Simulation summary

According to r2SCAN, a neutral Ba vacancy (9-fold site) in Ba2AlTe4 [P21/m] (28-atom cell, from the pure elements) (remark: doubtful) has a formation energy E_f of 5.78 eV.
At the r2SCAN level, a neutral Pt-on-Ru antisite in RuPt [R-3m] (32-atom cell, Pt-rich) shows a formation energy E_f of -0.15 eV.
At the rev-vdW-DF2 level, neutral antisite Ir on the In sublattice in Sr2Ir2InSi [P4mm] (24 atoms per supercell, pure elements as reference) (remark: doubtful: it includes the strain energy of another functional's geometry) shows a formation energy E_f of 1.12 eV.
According to r²SCAN+rVV10, neutral antisite Ti on the Sc sublattice in Sc3Ti5N8 [R-3m] (32 atoms per supercell, pure elements as reference) has a formation energy E_f of 0.59 eV.
At the BEEF-vdW level, neutral antisite Al on the Zn sublattice (12-fold site) in Au2Zn2Al [P2/c] (30 atoms per supercell, pure elements as reference) shows a formation energy E_f of -0.31 eV.
At the r2SCAN level, neutral antisite Ta on the W sublattice in TaWRu6 [P4/mmm] (32 atoms per supercell, pure elements as reference) shows a formation energy E_f of -0.71 eV.
According to PBEsol, neutral antisite Rh on the Mo sublattice (site 3 of 3) in Mo3Rh5 [Amm2] (in the rhodium-rich limit, using a cell of 32 atoms) has a formation energy E_f of -0.38 eV.
According to MACE-MPA-0+D3(BJ) (machine-learned potential), neutral antisite Te on the Sb sublattice (site 2 of 2) in BiSb2GaTe6 [P1] (30 atoms per supercell, pure elements as reference) has a formation energy E_f of 0.64 eV.
At the HSE06 level, a neutral O interstitial in Ba2SrV2O8 [R-3m] (26 atoms per supercell, pure elements as reference) shows a formation energy E_f of 3.96 eV.
At the PET-MAD-S 1.6 (machine-learned potential) level, the neutral Si vacancy (site 2 of 6) in SnSi6C [P3m1] (32 atoms per supercell, pure elements as reference) shows a formation energy E_f of 3.34 eV.
At the LDA level, the neutral N vacancy (next to 2 Al and 2 Ga) in Ga4Al2N3P3 [P2] (24 atoms per supercell, pure elements as reference) (remark: doubtful: it includes the strain energy of another functional's geometry) shows a formation energy E_f of 2.96 eV.
At the r²SCAN+D3(BJ)-ATM level, a neutral C interstitial in Hf2CN [R3m] (28 atoms per supercell, pure elements as reference) shows a formation energy E_f of 1.13 eV.